First-principles data

mBEEF gives orthorhombic CuInGaTe4 (P222) (remark: doubtful: it includes the strain energy of another functional's geometry) an energy of mixing from CuGa2Te4 and CuIn2Te4 in the P-42m structure of 4.352 meV/atom.